1. manganese bromide in C2/m, no. 12: rVV10 bulk modulus 24 GPa [experimental value: MnBr2 (P-3m1): bulk modulus 18.7 GPa]